With r2SCAN-D4//ωB97X-D3(BJ), we obtain for the gas-phase dissociative ionization e⁻ + InCl(OMe) → InCl + OCH3⁺ (rearranged) + 2 e⁻ (remark: not checked against measurements) a thermochemical threshold energy at 0 K of 8.52 eV.

Calculations on the gas-phase dissociative ionization e⁻ + S(OH)(OEt) → S(OH) + OEt⁺ (rearranged) + 2 e⁻ with r2SCAN-D4//ωB97X-D3(BJ) (remark: not checked against measurements) yield a thermochemical threshold energy at 0 K of 8.97 eV.

With RPBE//rev-vdW-DF2, we obtain for the reaction AlH(N(CH3)2)2* → AlH(N(CH3)2)* + N(CH3)2* on Al-terminated RuAl(100) an activation barrier from the adsorbed reactant of 1.29 eV and an energy of the transition state relative to the gas-phase reactant of -0.67 eV.

Calculations on 4H-type SrTiO3 (stress-free) with DFT (LDA) (remark: not checked against measurements; the 4H hexagonal cell's phonons weren't tested) yield an energy relative to the perovskite phase of 491.7 meV per formula unit.

Calculations on Cu(Ga) in beta-Ga2O3 (C2/m) (charge -1, spin 1/2, on the Ga site with 6 O at a mean 2.00 Å, about C1 symmetry, nucleus: O with 2 Ga at 1.82 Å and 1 Cu at 1.95 Å, 1.95 Å from the atom with the most spin) with r2SCAN on HSE06 geometries (remark: in a test radical the isotropic part was over 25% off the all-electron value) yield an isotropic ¹⁷O hyperfine coupling a of -66.2 MHz and an axial ¹⁷O hyperfine coupling b (A∥ = a + 2b) of -10.3 MHz.

Calculations on perovskite CaTiO3 with 2 substitutional Y_Ti and 1 V_O in 8 formula units (lowest arrangement found, stress-free, space group P1) with r2SCAN+rVV10 (remark: not checked against measurements) yield a largest displacement of O from its ideal site of 0.94 Å.

Calculations on Ru migration by the interstitial mechanism in Ti2CN (I41/amd) (an ordered alloy) with DFT (r2SCAN) yield a Bader charge of Ru (at the transition state) of 0.17 e, a magnetic moment of Ru (at the transition state) of 0.0 μB, a relaxation volume (at the transition state) of 25.1 Å³, a shortest Ru-N distance (at the transition state) of 1.86 Å, a shortest Ru-C distance (at the transition state) of 2.14 Å and a shortest Ru-Ti distance (at the transition state) of 2.20 Å.

With HSE06 on r2SCAN geometries, we obtain for Ti on Ga's site at the prismatic stacking fault on (11-20) in GaN (gallium nitride) (P63mc) (with a shift of 1/2[1-101], charge +1) (remark: not checked against measurements) a segregation energy (on the site nearest the fault plane, negative if bound) of -0.090 eV and a segregation energy (on the lowest site near the fault, negative if bound) of -0.104 eV.

Calculations on an In atom (bonded to 6 O; 3.35 Å from the defect) at interstitial H (charge -1; as a hydroxyl; nearest metals Ga at 2.3 Å, Ga at 2.8 Å, In at 3.3 Å, In at 3.3 Å and In at 3.6 Å) in amorphous InGaZnO4 cooled from the melt at 270 K/ps with LAK on r2SCAN geometries (remark: such values missed their lab check, which had only other elements; a learned potential made the glass; metals trap two of the electrons, and in HSE06 such forms are almost never as stable as charge +1) yield a quadrupole coupling C_Q of ¹¹⁵In of -181 MHz.

Calculations on H2S adsorbate on OH/NH-terminated β-Si3N4(0001) (6.0 OH nm⁻², 6.0 NH nm⁻²) (coverage 0.67 per nm², intact) with r2SCAN+rVV10 (remark: the surface is metastable, as it has a lower form) yield a shortest hydrogen bond (S-H···O, from the adsorbate's H to the acceptor) of 2.26 Å and a largest change in S-H bond length on adsorption of 0.007 Å.

Calculations on a Ge dangling bond bonded to two Si atoms and one Ge atom near the interface between SiO2 and fully relaxed Si0.75Ge0.25(001) (0.9 Å into the Si0.75Ge0.25 from interface 1, total charge +1, reaction: Ge-H + H on an anion → bare Ge + H2) with DFT (r2SCAN) (remark: one path at one site in one model; the same calculation in HSE06 missed its lab check) yield a reverse barrier of 0.46 eV.

Calculations on the reaction HfCp(NMe2)3 → Hf(C5H5)(NMe2)2* + NMe2* (HfCp(NMe2)3 = (cyclopentadienyl)tris(dimethylamido)hafnium) at a full inhibitor layer of butanethiol (bound by BuSH → C4H9S* + ½ H2; 5.7 per nm²), less one molecule per cell, on bare Ru(0001) (1.57 nm² cell, gas at 10 Pa) with transition-state theory on r2SCAN+rVV10 (remark: not checked against measurements; from a constrained structure, not a true saddle; the final products' energy is unknown; with estimated vibrations) yield a log10 of the net rate per site in s⁻¹, ignoring competing reactions (150 °C) of -61.1, a log10 of the net rate per site in s⁻¹, ignoring competing reactions (250 °C) of -50.7 and a log10 of the net rate per site in s⁻¹, ignoring competing reactions (350 °C) of -43.7.

Calculations on rock salt ZnO with Mg on 50% of the cation sites (stress-free, one quasi-random Zn24Mg24O48 cell) with DFT-PBEsol (remark: the same calculation in r2SCAN+rVV10 missed its lab check) yield an energy relative to the wurtzite phase of -3.1 meV per formula unit.

Calculations on the metal-to-metal interface of fcc Ir(111) with an interfacial N dose of 12.1 × 10¹⁴ at/cm² (listed from the bottom up, close-packed rows parallel, the two leads aligned) with LAK + Landauer transport (remark: the same calculation in r2SCAN missed its lab check on sharp joins of pure metals; an idealized interface) yield a specific resistance of 1.15 fΩ m², a mean electron reflection probability of 68.2 % and a Landauer conductance per area of 0.5915 ×10¹⁵ S/m².

With DFT (r2SCAN), we obtain for cleavage through a sheet of interstitial H in the (111) plane of Al (Fm-3m) (7.26 H per nm² or 1 per 2 primitive cells of the plane, neutral cell, cut between atomic planes 2.30 Å apart) a traction (at a rigid opening of 0.25 Å) of 7.78 GPa, a traction (at a rigid opening of 0.4 Å) of 8.68 GPa, a traction (at a rigid opening of 0.45 Å) of 8.61 GPa, a traction (at a rigid opening of 0.65 Å) of 7.50 GPa, a traction (at a rigid opening of 0.9 Å) of 5.99 GPa and a traction (at a rigid opening of 1.4 Å) of 3.97 GPa.

Calculations on the etch step (*Ge)2GeF2 + HF(g) → (*Ge)GeF3 + *GeH (HF breaking the Ge-Ge back bond; once the site has reacted with 1 HF) on Ge(100)(2×1) with two H atoms per dimer (one on each Ge) (1.28 nm² cell) with HSE06-D3(BJ)//r2SCAN+rVV10 with a ωB97M-V cluster correction (remark: not checked against measurements) yield an adsorption energy before reaction (negative if bound) of -0.41 eV and a reaction energy (from the separated reactants to the product) of -0.10 eV.